baddeleyite-type hafnia, nearest-neighbor Nb_Hf–La_Hf pair, ground-state structure at each charge state q by r2SCAN (remark: the supercell may bias an open shell's anisotropy; not checked against measurements) => slope of the formation energy with tensile biaxial strain in the (001) plane (charge +1, Fermi level at the valence band top) -149 meV/%, slope of the formation energy with tensile strain under uniaxial stress along [100] (charge +1, Fermi level at the valence band top) 8 meV/%